First-principles data

At the HSE06 hybrid DFT level, CeUBr2Cl4 (space group Pm) shows a max abs(m) in U atomic spheres of 2.77 μB and a max abs(m) in Ce atomic spheres of 0.99 μB.

According to r²SCAN+rVV10, Sn₆Te₅Se (space group C2/m, no. 12) has a stiffness coefficient c46 of 23.0 GPa.

At the r²SCAN+rVV10 level, Sc₄PBr₆ (space group Pbam, no. 55) shows a shortest Sc–P distance of 2.49 angstrom and a shortest Sc–Br distance of 2.72 angstrom.

According to r2SCAN meta-GGA, CaYPtSi3 (space group Imm2) has a DOS at E_F with SOC of 0.47 per eV per atom and a SOC-corrected cohesive energy of 5.09 eV per atom.

According to r²SCAN+U+rVV10, TlFe₂I₈ (space group C2/m, no. 12) has an electron occupation of the 6s subshell per thallium atom of 1.6, a Tl 6s-band center vs. VBM (occupied states) of -5.01 eV, an electron occupation of the 6p subshell per thallium atom of 1.4, an electron occupation of the 3d subshell per iron atom of 6.1, a Fe 3d-band center vs. VBM (occupied states) of -5.76 eV and an electron occupation of the 5p subshell per iodine atom of 5.3.

According to r²SCAN+rVV10, C₁₀H₈N₂S₂ (space group P2₁/c, no. 14) has a shortest C–H distance of 1.08 angstrom, a shortest C–N distance of 1.30 angstrom, a shortest C–C distance of 1.39 angstrom and a shortest C–S distance of 1.73 angstrom.

At the r²SCAN+rVV10 shifted to the HSE06 gap level, K2CaZrSe4 (space group P2/m) shows a static refractive index n(0) of 2.44, a high-frequency dielectric constant of 5.93, an optical constant n at 589 nm of 2.70, an optical anisotropy Δn in the long-wavelength limit of 0.221, a birefringence at 589 nm of 0.356 and an absorption threshold for vertical transitions at α = 1 μm⁻¹ of 1.74 eV.

At the r2SCAN meta-GGA level, ScNi3Cu2 (space group P6/mmm) shows a wavelength of the reflectance dip of 450 nm and a reflectance at the local minimum of the reflection spectrum of 49 %.

According to r²SCAN+rVV10, BiIn₂Se₄ (space group P4/nnc, no. 126) has a G-modulus of 15.4 GPa, an elastic modulus of 37.5 GPa, a Poisson ratio (ν) of 0.22, a ρ_calc of 6.00 g/cm3, a bulk modulus of elasticity of 21.1 GPa and an A_U of 0.82.

At the r2SCAN meta-GGA level, La₅Au₂Bi (space group I4/mcm, no. 140) shows an incompressibility of 50 GPa.

At the r2SCAN meta-GGA level, Mg₄Ir₂SnSi (space group P6̄m2, no. 187) shows an incompressibility of 110 GPa.

According to r2SCAN meta-GGA, Sm(SeO₃)Cl (space group Pnma, no. 62) has an electron occupation of the 2p subshell per oxygen atom of 4.8 and an O 2p-band center vs. VBM (occupied states) of -2.30 eV.

At the r2SCAN meta-GGA level, NbRhPdCu (space group I4̄m2, no. 119) shows an average QTAIM atomic volume of Nb of 12.7 Å^3, an average QTAIM atomic volume of Rh of 16.7 Å^3, an average QTAIM atomic volume of Pd of 16.2 Å^3 and an average QTAIM atomic volume of Cu of 11.9 Å^3.

According to r2SCAN meta-GGA, NiPtAs₄ (space group P2₁/c, no. 14) has an incompressibility of 136 GPa.

At the r2SCAN meta-GGA level, Sr2CuF6 (space group Cmce) shows a mean net atomic charge of Sr from Bader analysis of 1.73 e, a mean net atomic charge of Cu from Bader analysis of 1.37 e and a mean net atomic charge of F from Bader analysis of -0.81 e.

According to r²SCAN+U, Ca6NpO8 (space group Fm-3m) has a total magnetic moment per atom of 0.20 Bohr magnetons per atom.

According to r²SCAN+rVV10, C₇H₇NS₄W (space group P1̄, no. 2) has an electron effective mass m_e* at 7° to [11̄0] of 1.2 m₀ and an electron effective mass m_e* at 20° from a of 8.8 m₀.

According to r2SCAN meta-GGA, MgMn4Rh5 (space group P4/mmm) has a stiffness coefficient c11 of 260 GPa, a stiffness coefficient c12 of 135 GPa, a stiffness coefficient c13 of 118 GPa, a stiffness coefficient c33 of 248 GPa, a stiffness coefficient c44 of 99.1 GPa and a stiffness coefficient c66 of 98.7 GPa.

According to r2SCAN meta-GGA, Y₃Pt₃Zn (space group Cmcm, no. 63) has a hyperbolic bandwidth of 0.00 eV and an average imaginary part of the interband relative permittivity (800–2500 nm) of 43.

According to HSE06 hybrid DFT, NaGeSe₂ (space group P2/m, no. 10) has a computed band gap of 1.10 eV.

At the r2SCAN meta-GGA level, EuMgSi₂O₆ (space group C2/c, no. 15) shows an E_hull of 0.0 meV atom⁻¹, a cohesion energy of 6.17 eV per atom and a ρ_calc of 4.73 g/cm3.

At the r2SCAN meta-GGA level, SrAgAlGe₂ (space group I4̄m2, no. 119) shows a heat of formation of -0.36 eV per atom.

According to r²SCAN+rVV10, WMoSe₂S₂ (space group P6̄m2, no. 187) has an electron occupation of the 5d subshell per tungsten atom of 4.9, a W 5d-band center vs. VBM (occupied states) of -3.98 eV, an electron occupation of the 4d subshell per molybdenum atom of 5.3, a Mo 4d-band center vs. VBM (occupied states) of -2.94 eV, an electron occupation of the 4p subshell per selenium atom of 4.2 and a Se 4p-band center vs. VBM (occupied states) of -3.46 eV.

According to r²SCAN+rVV10, C₈H₁₂Br₄CuN₆ (space group P2₁/c, no. 14) has a shortest N–H distance of 1.02 angstrom, a shortest C–H distance of 1.08 angstrom, a shortest C–N distance of 1.32 angstrom, a shortest H–Br distance of 2.34 angstrom and a shortest Cu–Br distance of 2.43 angstrom.

At the r²SCAN+rVV10 level, Cs₃Ce₃MnS₈ (space group R3̄m, no. 166) shows a transport spin polarization of 100 %.

According to r2SCAN meta-GGA, Ru₂AlGe (space group Pmma, no. 51) has an average QTAIM atomic volume of Ru of 18.3 Å^3, an average QTAIM atomic volume of Al of 5.0 Å^3 and an average QTAIM atomic volume of Ge of 11.9 Å^3.

According to r2SCAN meta-GGA, AgCuPuS₃ (space group P1̄, no. 2) has a D(E_F) of 0.39 per eV per atom.

At the r²SCAN+rVV10 level, CuC10N3H9Cl2 (space group C2) shows an electron m* at 13° relative to the a–b plane normal of 14 m₀, an electron effective mass along b of 21 m₀ and an electron effective mass m_e* at 13° from a of 24 m₀.

According to r2SCAN meta-GGA, Ba₂PdAmO₆ (space group Fm3̄m, no. 225) has a magnetic moment at the Pd site of 0.17 μB, a magnetic moment at the Am site of 4.43 μB and a magnetic moment at the O site of -0.04 μB.

According to r²SCAN+rVV10 shifted to the HSE06 gap, Fr₃LaBi₂O₆ (space group P3̄m1, no. 164) has a static refractive index n(0) of 1.98, a high-frequency dielectric constant of 3.94, an optical constant n at 589 nm of 2.05, an optical anisotropy Δn in the long-wavelength limit of 0.048, a birefringence at 589 nm of 0.057 and an Abbe number V_d of 20.

At the r2SCAN meta-GGA level, Sr₈Ga₁₆S₃₁ (space group P1, no. 1) shows a shortest Ga–S distance of 2.24 angstrom and a shortest Sr–S distance of 3.03 angstrom.

According to r²SCAN+U shifted to the HSE06 gap, Na3FeO3 (space group Cc) has an absorption threshold for vertical transitions at α = 1 μm⁻¹ of 3.89 eV, a computed absorption edge offset above E_g of 0.21 eV, an absorption threshold for vertical transitions at α = 10 μm⁻¹ of 4.51 eV, an absorption coefficient at 589 nm from direct transitions of 0.00 per μm and a theoretical maximum power conversion efficiency of a 0.5 μm thick solar cell from direct absorption of 0.2 %.